Calculated properties

HfO2 (space group Pca21), interstitial O, in the growth that favours it most by r2SCAN with HSE06 band edges → formation energy with Fermi level at valence band top (charge -1) 5.36 eV
trigonal barium zinc niobium oxide Ba3ZnNb2O9 (space group P-3m1), point defect W_Nb, in the growth limit that most favours this defect by r2SCAN with HSE06 band edges (remark: further charges may be stable) → formation energy with Fermi level at valence band top (charge +1) -3.29 eV, formation energy with Fermi level at valence band top (charge 0) 0.38 eV